Computed values

hexagonal Zr2PtPdSi2 (P-6m2, hexagonal); r2SCAN (remark: doubtful: it relaxed to a cell whose proportions differ from the given one's by over 8%; without LO-TO splitting); highest Γ-point phonon frequency 387 cm⁻¹
Pt3Cu2 (R-3m); MEAM (force field) (remark: without LO-TO splitting); highest Γ-point phonon frequency 169 cm⁻¹
tetragonal Ir4Ga3Al (P4/mmm, tetragonal); PBEsol (remark: without LO-TO splitting); highest Γ-point phonon frequency 384 cm⁻¹
hexagonal In2TeSe (P-6m2, hexagonal); LDA (remark: without LO-TO splitting); highest Γ-point phonon frequency 214 cm⁻¹
SrPb2O2I2 (C2/m), +3% biaxial strain in the (001) plane; optB88-vdW (remark: without LO-TO splitting); highest Γ-point phonon frequency 382 cm⁻¹
orthorhombic BeCd3Se2Te2 (Cmm2, orthorhombic); PET-OMat-S (machine-learned potential) (remark: without LO-TO splitting); highest Γ-point phonon frequency 404 cm⁻¹
trigonal TiSb2Rh9 (P-3m1, trigonal), using the TiV2Rh9 cell parameters; PET-OMAD-S (machine-learned potential) (remark: without LO-TO splitting); highest Γ-point phonon frequency 285 cm⁻¹
orthorhombic BaSrPdAg (Amm2, orthorhombic); r2SCAN (remark: without LO-TO splitting); highest Γ-point phonon frequency 122 cm⁻¹
monoclinic Ca3Al2As4 (C2/c, monoclinic), (010)-plane biaxial strain: +2.4%, cell clamped out of plane; PET-MAD-S 1.6 (machine-learned potential) (remark: without LO-TO splitting); highest Γ-point phonon frequency 352 cm⁻¹
rhombohedral Ir4P4Te3S (R3, rhombohedral), under biaxial strain of +1.5% in the (0001) plane; r2SCAN (remark: without LO-TO splitting); highest Γ-point phonon frequency 393 cm⁻¹
anti-CdI2-type dititanium monoxide (P-3m1, trigonal); PBEsol (remark: without LO-TO splitting); highest Γ-point phonon frequency 506 cm⁻¹
monoclinic V2MoTe6 (C2/m, monoclinic), -1.5% uniaxial deformation along [010]; r2SCAN+D3(BJ) (remark: without LO-TO splitting); highest Γ-point phonon frequency 325 cm⁻¹